DFT results

Q: What does r2SCAN+U and HSE06 give for gadolinium orthoferrite (GdFeO3)?
A: The frequency of the strongest IR mode is 305 1/cm, the integrated molar absorption coefficient of the strongest IR band is 843 km/mol, the combined IR intensity of all vibrational modes is 5154 km/mol and the highest polar LO phonon frequency is 651 1/cm.